We ran r²SCAN on MgGa₂S₄ (I-4, tetragonal) and found that its strongest IR peak position is 338 cm⁻¹, its IIR of the strongest band is 1452 km/mol, its total IR intensity is 2413 km/mol and its highest polar longitudinal optical phonon frequency is 410 cm⁻¹.
When Ni₂MnF₆ (P-31m, trigonal) is calculated with r2SCAN+U and HSE06, the strongest IR peak position is 380 cm⁻¹, the IIR of the strongest band is 1014 km/mol, the total IR intensity is 1987 km/mol and the highest polar longitudinal optical phonon frequency is 517 cm⁻¹.
We ran r2SCAN and HSE06 on La₆IrO₁₂ (R-3, rhombohedral) and found that its strongest IR peak position is 316 cm⁻¹, its IIR of the strongest band is 5873 km/mol, its total IR intensity is 21249 km/mol and its highest polar longitudinal optical phonon frequency is 639 cm⁻¹.
When NaTmS₂ (R-3m, rhombohedral) is calculated with r²SCAN, the strongest IR peak position is 191 cm⁻¹, the IIR of the strongest band is 1095 km/mol, the total IR intensity is 1436 km/mol and the highest polar longitudinal optical phonon frequency is 314 cm⁻¹.
When Cd₄SeS₃ (R3m, rhombohedral) is calculated with r2SCAN+rVV10 and r2SCAN, the strongest IR peak position is 232 cm⁻¹, the IIR of the strongest band is 1063 km/mol, the total IR intensity is 2026 km/mol and the highest polar longitudinal optical phonon frequency is 298 cm⁻¹.
We ran r2SCAN+rVV10 and r2SCAN on BaAl2Se4 (Cccm) and found that its strongest IR peak position is 327 cm⁻¹, its IIR of the strongest band is 771 km/mol, its total IR intensity is 1927 km/mol and its highest polar longitudinal optical phonon frequency is 410 cm⁻¹.
When BaAg(SeO₃)₂ (C2/c, monoclinic) is calculated with r2SCAN and HSE06, the strongest IR peak position is 643 cm⁻¹, the IIR of the strongest band is 2560 km/mol, the total IR intensity is 5689 km/mol and the highest polar longitudinal optical phonon frequency is 847 cm⁻¹.
We ran r²SCAN on HgZnS₂ (Pna2₁, orthorhombic) and found that its strongest IR peak position is 217 cm⁻¹, its IIR of the strongest band is 317 km/mol, its total IR intensity is 1264 km/mol and its highest polar longitudinal optical phonon frequency is 329 cm⁻¹.
We ran r2SCAN and HSE06 on Li₃Gd(BO₃)₂ (P2₁/c, monoclinic) and found that its strongest IR peak position is 1306 cm⁻¹, its IIR of the strongest band is 2009 km/mol, its total IR intensity is 8067 km/mol and its highest polar longitudinal optical phonon frequency is 1424 cm⁻¹.
We ran r2SCAN+rVV10 and r2SCAN on BaAu₂S₂ (I4₁/amd, tetragonal) and found that its strongest IR peak position is 339 cm⁻¹, its IIR of the strongest band is 239 km/mol, its total IR intensity is 725 km/mol and its highest polar longitudinal optical phonon frequency is 362 cm⁻¹.
When Rb₂MnS₂ (Ibam, orthorhombic) is calculated with r2SCAN+rVV10 and HSE06, the strongest IR peak position is 255 cm⁻¹, the IIR of the strongest band is 356 km/mol, the total IR intensity is 903 km/mol and the highest polar longitudinal optical phonon frequency is 319 cm⁻¹.
We ran r²SCAN on RbBe₂(BO₃)F₂ (R32, rhombohedral) and found that its strongest IR peak position is 1305 cm⁻¹, its IIR of the strongest band is 2035 km/mol, its total IR intensity is 5538 km/mol and its highest polar longitudinal optical phonon frequency is 1397 cm⁻¹.
When langasite-type Sr₃Fe₃NbSi₂O₁₄ is calculated with r2SCAN+U and HSE06, the strongest IR peak position is 845 cm⁻¹, the IIR of the strongest band is 2781 km/mol, the total IR intensity is 20452 km/mol and the highest polar longitudinal optical phonon frequency is 1016 cm⁻¹.
When TeO2 (C2) is calculated with r²SCAN, the strongest IR peak position is 650 cm⁻¹, the IIR of the strongest band is 671 km/mol, the total IR intensity is 2897 km/mol and the highest polar longitudinal optical phonon frequency is 791 cm⁻¹.
When CsCrP₂O₇ (P2₁/c, monoclinic) is calculated with r2SCAN+U and HSE06, the strongest IR peak position is 1153 cm⁻¹, the IIR of the strongest band is 1869 km/mol, the total IR intensity is 9293 km/mol and the highest polar longitudinal optical phonon frequency is 1274 cm⁻¹.
We ran r2SCAN+U+rVV10 and HSE06 on lindbergite (MnC₂O₄·2H₂O) and found that its strongest IR peak position is 3497 cm⁻¹, its IIR of the strongest band is 2728 km/mol, its total IR intensity is 10589 km/mol and its highest polar longitudinal optical phonon frequency is 3577 cm⁻¹.
We ran r2SCAN+U and HSE06 on BaCoTeO₅ (C2/c, monoclinic) and found that its strongest IR peak position is 430 cm⁻¹, its IIR of the strongest band is 896 km/mol, its total IR intensity is 5604 km/mol and its highest polar longitudinal optical phonon frequency is 772 cm⁻¹.
We ran r2SCAN+rVV10 and r2SCAN on C₁₄H₁₀O₆U (C2/m, monoclinic) and found that its strongest IR peak position is 1493 cm⁻¹, its IIR of the strongest band is 3337 km/mol, its total IR intensity is 11173 km/mol and its highest polar longitudinal optical phonon frequency is 3208 cm⁻¹.
We ran r²SCAN on LiInW₂O₈ (C2/c, monoclinic) and found that its strongest IR peak position is 781 cm⁻¹, its IIR of the strongest band is 2128 km/mol, its total IR intensity is 11757 km/mol and its highest polar longitudinal optical phonon frequency is 930 cm⁻¹.
We ran r2SCAN+rVV10 and r2SCAN on ZnIn₃AsSe₄ (P1, triclinic) and found that its strongest IR peak position is 193 cm⁻¹, its IIR of the strongest band is 288 km/mol, its total IR intensity is 1621 km/mol and its highest polar longitudinal optical phonon frequency is 245 cm⁻¹.
When Er₂(C₂O₄)(HPO₃)₂·4H₂O (P-1, triclinic) is calculated with r²SCAN, the strongest IR peak position is 3412 cm⁻¹, the IIR of the strongest band is 4656 km/mol, the total IR intensity is 22836 km/mol and the highest polar longitudinal optical phonon frequency is 3700 cm⁻¹.
We ran r²SCAN on ZnMoN₂ (P6₃/mmc, hexagonal) and found that its strongest IR peak position is 528 cm⁻¹, its IIR of the strongest band is 1098 km/mol, its total IR intensity is 2262 km/mol and its highest polar longitudinal optical phonon frequency is 721 cm⁻¹.
We ran r2SCAN+U and HSE06 on La₄MgMo₂O₁₂ (P-1, triclinic) and found that its strongest IR peak position is 578 cm⁻¹, its IIR of the strongest band is 1869 km/mol, its total IR intensity is 20215 km/mol and its highest polar longitudinal optical phonon frequency is 737 cm⁻¹.
We ran r2SCAN+U and HSE06 on SrMo₂O₂(P₂O₇)₂ (P2₁/c, monoclinic) and found that its strongest IR peak position is 962 cm⁻¹, its IIR of the strongest band is 3423 km/mol, its total IR intensity is 22513 km/mol and its highest polar longitudinal optical phonon frequency is 1271 cm⁻¹.
We ran r2SCAN+rVV10 and r2SCAN on CdBeTe₂ (Cm, monoclinic) and found that its strongest IR peak position is 380 cm⁻¹, its IIR of the strongest band is 287 km/mol, its total IR intensity is 1153 km/mol and its highest polar longitudinal optical phonon frequency is 461 cm⁻¹.
When InWO4 (Cmmm) is calculated with r2SCAN+U and HSE06, the strongest IR peak position is 334 cm⁻¹, the IIR of the strongest band is 2207 km/mol, the total IR intensity is 7051 km/mol and the highest polar longitudinal optical phonon frequency is 843 cm⁻¹.
When Li₃AuO₃ (P4₂/mnm, tetragonal) is calculated with r²SCAN, the strongest IR peak position is 580 cm⁻¹, the IIR of the strongest band is 614 km/mol, the total IR intensity is 3370 km/mol and the highest polar longitudinal optical phonon frequency is 686 cm⁻¹.
We ran r2SCAN+rVV10 and r2SCAN on CaY₂Te₂Se₂ (P2/m, monoclinic) and found that its strongest IR peak position is 148 cm⁻¹, its IIR of the strongest band is 513 km/mol, its total IR intensity is 2236 km/mol and its highest polar longitudinal optical phonon frequency is 259 cm⁻¹.
We ran r²SCAN on SrO₂ (I4/mmm, tetragonal) and found that its strongest IR peak position is 210 cm⁻¹, its IIR of the strongest band is 579 km/mol, its total IR intensity is 848 km/mol and its highest polar longitudinal optical phonon frequency is 401 cm⁻¹.
When CaWO₄ (P2/c, monoclinic) is calculated with r²SCAN, the strongest IR peak position is 582 cm⁻¹, the IIR of the strongest band is 1299 km/mol, the total IR intensity is 5086 km/mol and the highest polar longitudinal optical phonon frequency is 926 cm⁻¹.
When Cs₂UO₂Br₄ (P2₁/c, monoclinic) is calculated with r2SCAN+rVV10 and r2SCAN, the strongest IR peak position is 916 cm⁻¹, the IIR of the strongest band is 514 km/mol, the total IR intensity is 1305 km/mol and the highest polar longitudinal optical phonon frequency is 933 cm⁻¹.
We ran r2SCAN+rVV10 and r2SCAN on CdZnTe₂ (R3m, rhombohedral) and found that its strongest IR peak position is 160 cm⁻¹, its IIR of the strongest band is 186 km/mol, its total IR intensity is 530 km/mol and its highest polar longitudinal optical phonon frequency is 195 cm⁻¹.